| formula | space group | system | theory | remark | result |
|---|---|---|---|---|---|
| amorphous In-Ga-Zn oxide (In:Ga:Zn = 5:1:6) | - | Zn atom (bonded to 4 O and 1 H; to 5 O without the defect; 1.95 Å from the defect) at an O vacancy with one H 3.3 Å away (charge -1; as H on metal; the missing O was bonded to 2 In and 2 Zn; the metals nearest to the vacant site are In at 1.6 Å, Zn at 1.8 Å, Zn at 2.0 Å, Zn at 2.3 Å and Zn at 3.6 Å) | LAK on r2SCAN geometries | such values missed their lab check; a learned potential made the glass; it may ionize in a larger cell; metals trap two of the electrons, and in HSE06 such forms are almost never as stable as charge +1 | quadrupole coupling C_Q of ⁶⁷Zn -20.4 MHz |
| antiferrodistortive strontium titanium trioxide | - | Ir_Ti, charge +1, spin 1, about C1 symmetry, nucleus: Ti with 6 O at 1.86 to 2.11 Å, 3.99 Å from the atom with the most spin, mean of 2 alike | HSE | not checked against measurements; some of the distortion may be the host's own | quadrupole coupling eQVzz/h of ⁴⁷Ti 17.4 MHz; field-gradient asymmetry η 0.34 |
| surface Al(CH₃)₃ splitting into Al(CH₃)₂ and CH₃, all adsorbed, on Al/Sc-terminated Al₃Sc(111) precovered with 5.2 I per nm² | - | supercell area of 1.16 nm² | RPBE//rev-vdW-DF2 | this method puts whole depositions too far uphill; the layer rearranges into a higher form than its reference, and a lower one may exist | reaction energy (each species adsorbed separately) 0.22 eV |
| a-InGaZnO (In:Ga:Zn = 1:3:2) | - | Ga atom (bonded to 4 O; 3.05 Å from the defect) at an O vacancy with one H 3.6 Å away (charge -1; as H on metal; the missing O was bonded to 1 Ga and 3 Zn; the metals nearest to the vacant site are Zn at 1.2 Å, Ga at 1.6 Å, Zn at 2.4 Å, Ga at 3.0 Å and Ga at 3.5 Å) | HSE06 on r2SCAN geometries | such values missed their lab check; a learned potential made the glass; metals trap two of the electrons, and in HSE06 such forms are almost never as stable as charge +1 | quadrupole coupling C_Q of ⁷¹Ga -18.9 MHz |
| wurtzite AlN with Zn on 8.33% of the cation sites and Zr on 8.33% of the cation sites | - | (0001) film at -3% biaxial strain, one quasi-random Al40Zn4Zr4N48 cell, lowest unconstrained path found for polarization reversal in 48 formula units | r2SCAN+rVV10 | not checked against measurements | switching barrier 96.9 meV per formula unit |
| reaction CoCp(CO)2* → Co(cyclo[CCHCHCHCH])(CO)2* + H* on Si-terminated CoSi2(111) precovered with 2.0 (Cp) per nm² | - | supercell area of 1.49 nm² | harmonic transition-state theory on rev-vdW-DF2 | this method missed its lab check on clean surfaces' barriers; the layer rearranges into a higher form than its reference, and a lower one may exist; the search may have missed a lower arrangement of the layer; may be too fast, as any rise to the separated fragments isn't counted | log10 of the forward rate constant in s⁻¹ (200 °C) 3.1; log10 of the forward rate constant in s⁻¹ (300 °C) 4.8; log10 of the forward rate constant in s⁻¹ (400 °C) 6.0; log10 of the reaction probability per collision from the gas (300 °C, if the layer doesn't block it) -3.6 |
| SiO₂(101) (α-cristobalite, 4.9 single silanols/nm²) | - | loss peak (mostly the O-H stretch of weakly hydrogen-bonded OH bonded to Si; the higher in wavenumber of 2 such) in the infrared difference spectrum (after less before, reacting groups only, field normal to the surface, 20 cm-1 line width) of the step La-O-H* + HfCl4 → La-O-HfCl3* + HCl (earlier: LaCp3 binds at O-H and loses Cp as CpH, then H2O replaces the grafted group's Cp with OH, releasing CpH (twice)), 1.6 nm² surface cell | r2SCAN+rVV10 | such values missed their lab check in r2SCAN+rVV10; other bonds also changed, which the equation doesn't show; the product may have lower forms | harmonic wavenumber 3780 cm-1 |
| 3C-carborundum | - | Li_Si, defect charge -1, spin moment 2 μ_B, phonon-electron scattering not included | PBEsol (partly with r2SCAN force constants) + T-matrix and Boltzmann transport | the same calculation in r2SCAN missed its lab check on dopants that give free carriers; the defect's scattering is probably a little low; leaves out scattering by the defect's spin or reorientation; may not be converged in the phonon mesh; rough, as its electronic state depends on the k-points; sensitive to a small gap between the defect's levels | threshold defect concentration (lowering the lattice thermal conductivity at 300 K by 10%) 5.1e+18 cm⁻³; threshold defect concentration (lowering the lattice thermal conductivity at 300 K by 50%) 7.5e+19 cm⁻³ |
| hydroxylated monoclinic HfO2(-111), with 2.3 terminal OH and 2.3 bridging OH per nm² | - | band of the bend of OH bonded to Hf (one mode per cell) at the reacting site before the step O-H* + GaEt3 → O-GaEt2* + C2H6, 1.3 nm² cell | rev-vdW-DF2 | such values missed their lab check in r2SCAN+rVV10 | harmonic wavenumber 679 cm-1 |
| WO₂(OH)-NHWO₂OH dissolved in water | - | prior to attack on the bond marked by the dash | B3LYP-D4/C-PCM | - | W-N distance (bond to the leaving group) 1.965 Å |
| interstitial O near the a-HfO₂/a-SiO₂ interface | - | amorphous HfO₂ layer, 3.4 Å away from interface 2, bonded to 2 oxygen when the charge is +2 and to 4 hafnium when it is -2 | HSE | one site in one model; the defect moves or rebonds away from this site | net spin moment (charge state -2) 0.00 μB; length of the O atom's shortest bond, to Hf (charge state -2) 2.019 Å; intrinsic atomic orbital (IAO) charge of the O atom (charge state -2) -0.82 e |
| H-covered Si(110) with one adatom bound to each topmost Si | - | etch step (*Si)(*SiH)2Si• + NF3(g) → (*Si)(*SiH)2SiF + NF2(g) (the dangling bond taking F from NF3), cell area 1.25 nm² | RPBE//r2SCAN+rVV10 | r2SCAN+rVV10 missed its lab check on barriers; semilocal DFT tends to lower or remove radicals' barriers | activation barrier (from the adsorbed state) 0.11 eV; transition-state energy (relative to the separated reactants) 0.18 eV; reverse barrier (from the adsorbed products) 3.11 eV; overall barrier (largest rise from any state to a later one, desorption included) 0.18 eV |
| elementary step cyclo[CCHCH₂CHCCHCH₂CH]* + O* -> cyclo[CCCH₂CHCCHCH₂CH]* + OH* on the Pt(111) surface | - | - | optB88-vdW//rev-vdW-DF2 | not checked against measurements | reaction energy (each species adsorbed separately) 0.29 eV |
| As-doped 2H-MoS₂ (P63/mmc) with 1.56% of S sites substituted (5.8×10²⁰ cm⁻³) | - | bulk layered structure, periodically repeated neutral impurities, r2SCAN+rVV10 lattice of the pure host, spin-orbit coupling not included | r2SCAN on r2SCAN+rVV10 geometries | the same calculation in HSE06 missed its lab check | optical effective mass along c (undoped host with as many holes in rigid bands) 1.10 m_e; optical effective mass perpendicular to c (undoped host with as many holes in rigid bands) 0.759 m_e |
| Pca2₁ Hf₀.₅Zr₀.₅O₂ with 12.5% Gd on cation sites, compensated by vacancies on 3.12% of O sites | - | (111)-oriented film at +2% epitaxial strain, biaxial, one Hf₁₄Zr₁₄Gd₄O₆₂ special quasirandom structure, uniform switching through the t-phase | r2SCAN+rVV10 | not checked against measurements; the polar phase is strongly distorted; the tetragonal structure is distorted; the reversed state isn't stable | barrier to reach the tetragonal phase 7.4 meV per formula unit |
| monoclinic ZrO2 | P21/c | Au on Zr's site, net spin 1 μB at charge -2 and 0 μB at charge -3, in a metastable form at charge -2 | DD-r2SCAN | it has rearranged away from the named sites; such values missed their lab check | relaxation energy (charge -2, from the geometry of charge -3) 1.72 eV; relaxation energy (charge -3, from the geometry of charge -2) 1.72 eV |
| amorphous In-Ga-Zn oxide (In:Ga:Zn = 1:2:1) | - | Zn atom (bonded to 3 O; to 4 O without the defect; 2.60 Å from the defect) at interstitial H (charge -1; as H on metal; nearest metals Ga at 1.6 Å, Zn at 2.2 Å, Zn at 2.6 Å, Ga at 3.1 Å and Ga at 3.2 Å) | r²SCAN | not checked against measurements; a learned potential made the glass; usually not the lowest form at this charge; includes a lasting rearrangement of the glass; without the cell's charged background, about 0.2 eV higher per unit of positive charge; with the core hole its sign may differ | initial-state Zn 1s binding-energy shift (relative to its element's mean in the defect-free film) 0.33 eV; initial-state Zn 1s binding-energy shift (relative to the same atom without the defect) 0.23 eV |
| heavily doped GaSb (F-43m) with 3.12% substitution of Sb by O ([O] = 5.5×10²⁰ cm⁻³) | - | neutral dopants repeated periodically, r2SCAN-rVV10 lattice constants of the undoped host, site symmetry 3m, SOC neglected | TASK on r2SCAN geometries | not checked against measurements; another form is close in energy, and other methods may prefer it; its carriers are neither clearly free nor bound; the conduction band edge is ill-defined | shift on doping of the lowest level into which the conduction band edge splits -0.938 eV; spectral weight of the lowest level into which the conduction band edge splits 33 %; shift on doping of the second-lowest level into which the conduction band edge splits 0.105 eV; spectral weight of the second-lowest level into which the conduction band edge splits 37 %; shift on doping of the third-lowest level into which the conduction band edge splits 0.170 eV; spectral weight of the third-lowest level into which the conduction band edge splits 13 % |
| single adatom of Ni at a step of type A (square microfacet) on Cu(111) | - | - | r2SCAN+rVV10 | - | distance to the nearest Cu atom (at the step's foot) 2.35 Å; Bader charge (at the step's foot) 0.03 e; magnitude of its Hirshfeld spin moment (at the step's foot) 0.82 μB |
| bilayer of α-In2Se3-type In2S3 (fourfold side up) on α-In2Se3-type In2S3 (fourfold side down) in AbBcA AcBbA stacking | - | at 1 GPa vertical pressure, sites listed from the bottom up, capitals for anions | HSE06-D3(BJ) on r2SCAN+rVV10 geometries | not checked against measurements; a layer's own planes slip at some shifts, so it may keep its form only by symmetry; sensitive to the layer spacing, which this method didn't relax | energy (enthalpy) relative to AbBcA BaCcB stacking 200.82 meV per unit cell |
| SiF₂(ads) → SiF(ads) + F(ads) on the Ir(100) surface | - | - | harmonic transition-state theory on r2SCAN+rVV10//rev-vdW-DF2 | the same calculation in rev-vdW-DF2 missed its lab check on barriers | log10 of the forward rate constant in s⁻¹ (200 °C) 3.1; log10 of the forward rate constant in s⁻¹ (300 °C) 4.7; log10 of the forward rate constant in s⁻¹ (400 °C) 5.9; log10 of the backward rate constant in s⁻¹ (300 °C, per site at unit coverages) 6.2; log10 of the reaction probability per collision from the gas (300 °C) 0.0 |
| α-Al₂O₃(0001), hydroxylated with 5.1 nm⁻² terminal OH and 5.1 nm⁻² bridging OH | - | reaction O-H* + SiH(NMe2)3 → O-SiH(NMe2)2* + HNMe2 (first ligand exchange), 1.37 nm² supercell | r2SCAN+rVV10 | not checked against measurements | adsorption energy before reaction (negative if bound) -1.10 eV; reaction energy (from the separated reactants to the separated products) -1.17 eV; reaction energy (from the separated reactants to the separated products, at the best site found) -1.28 eV; reaction energy (from the separated reactants to the adsorbed products, before desorption) -1.60 eV; desorption energy of the gaseous product 0.43 eV |
| amorphous GaZnO_x (Ga/Zn = 1/2) | - | O atom (bonded to 1 Ga and 2 Zn; 2.74 Å from the defect) at an O vacancy (charge +2; the missing O was bonded to 1 Ga and 2 Zn; nearest metals Zn at 2.4 Å, Ga at 2.4 Å, Zn at 3.0 Å, Zn at 3.2 Å and Zn at 3.5 Å) | LAK on r2SCAN geometries | such values missed their lab check; a learned potential made the glass | quadrupole coupling C_Q of ¹⁷O 5.22 MHz |
| OH- and NH-covered beta-phase Si₃N₄(0001) (6.0 and 6.0 per nm², respectively) | - | C atom (in C10H31N5Ta, which has no bond to the surface; bonded to 3 H and N; one of 10 alike) of reacted Ta(NMe2)5 (turned into C10H31N5Ta (with H from the slab, with no bond to the surface)), surface coverage 0.67 nm⁻² | r2SCAN ΔSCF on r2SCAN+rVV10 geometries | not checked against measurements; the surface is metastable, as it has a lower form; other products may be lower | core-level C 1s binding-energy shift (relative to C bonded to 3 H and N in gaseous Ta(NMe2)5) 1.21 eV; initial-state part of the C 1s shift (relative to C bonded to 3 H and N in gaseous Ta(NMe2)5) 1.76 eV; final-state (screening) part of the C 1s shift (relative to C bonded to 3 H and N in gaseous Ta(NMe2)5) -0.55 eV |
| a Ga vacancy near the interface of Al2O3 on As-terminated In0.5Ga0.5As(001) | - | 8.3 Å into the In0.5Ga0.5As from interface 1, the upper As-terminated (001) face of In0.5Ga0.5As against Al2O3, at a site bonded to 4 As, Fermi level at the VBM of In0.5Ga0.5As, against α-Ga | r²SCAN | one site in one model; not converged with the cell's size; a broken-symmetry spin state; not checked against measurements | formation energy (charge -1) 3.70 eV |
| bare (101̄0) surface of GaN | - | ordered monolayer of the amine C18H39N (R-NH2 → RNH2*, R = octadecyl), 2-molecule cell, 2.43 molecules/nm² | rev-vdW-DF2 | this kind of calculation missed its lab check; such changes were mostly too negative; protons moved, so the layer isn't quite the equation's product | change in work function on coating (the step in the vacuum level, with no band bending) -0.54 eV |
| S on O's site near the interface of amorphous Al2O3 on monolayer MoS2 | - | 3.6 Å into the amorphous Al2O3 from interface 1, at a site bonded to 3 Al, Fermi level at the VBM of monolayer MoS2, against orthorhombic S8 and O2 molecules | r2SCAN+rVV10 | one site in one model; not checked against measurements | formation energy (charge 0) 4.22 eV |
| bare, unpassivated NiSi(010) (space group No. 62, Pnma setting, b shortest) | - | N atom (bonded to 2 H and C, and to Si of the surface) of intact adsorbed MeNH2, surface coverage 0.89 nm⁻² | PBEsol ΔSCF on r2SCAN+rVV10 geometries | its lab check passed, but had no case like this; the thin slab distorts; the surface is metastable, as it has a lower form | core-level N 1s binding energy (from the Fermi level, calibrated to one measured line) 400.99 eV |
| amorphous In-Ga-Zn oxide (In:Ga:Zn = 1:4:1) | - | Ga atom (neighbours O at 1.86, 1.86, 1.88 and 1.90 Å; nearest metal Ga at 2.90 Å; 3.8 Å from the defect) at an O vacancy (charge +1; the missing O was bonded to 2 Ga and 1 Zn; nearest metals Ga at 1.7 Å, Zn at 1.7 Å, Ga at 2.9 Å, Ga at 3.1 Å and Ga at 3.3 Å) | r²SCAN | a learned potential made the glass; this form is never the stable one in HSE06 | net s spin on the atom (in its PAW sphere) 0.003 electrons; net p spin on the atom (in its PAW sphere) 0.001 electrons; net d spin on the atom (in its PAW sphere) 0.001 electrons |
| TiO₂:In,F (α-PbO₂ structure, 1 In_Ti and 1 F_O per cell of 16 f.u.) | - | stress-free P1 structure, lowest-energy arrangement identified | r2SCAN+rVV10 | not checked against measurements; the α-PbO2-type cell's phonons weren't tested | shortest lattice constant 4.559 Å; middle lattice constant 4.920 Å; longest lattice constant 5.529 Å; volume per formula unit 31.01 Å³; largest displacement from an ideal site 0.21 Å |
| fluorine substituting for oxygen in amorphous indium gallium zinc oxide (In:Ga:Zn = 4:1:1) | - | nearest neighbors of the original O atom: Ga (2.00 Å), Zn (2.07 Å), In (2.27 Å), In (2.30 Å), E_F = E_C, vs. ½F₂ and ½O₂ | HISS | a learned potential made the glass; not checked against measurements; one site in one model; includes a lasting rearrangement of the glass | formation energy (charge +1) -1.10 eV |
| pristine molybdenum (110) substrate | - | surface Mo atom (bonded to 10 Mo, and to Al of the adsorbate; level with the adsorbate-free surface's top heavy atom; one of 2 alike) beside reacted AlMeCl2 (split into CH3Al (on Mo) and 2 × Cl (on Mo)), surface coverage 0.89 nm⁻² | RPBE ΔSCF on r2SCAN+rVV10 geometries | its lab check passed, but had no case like this; other products may be lower | core-level Mo 3d5/2 binding energy (from the Fermi level, calibrated to one measured line) 227.55 eV; core-level Mo 3d5/2 binding-energy shift (relative to the substrate's own line) -0.34 eV |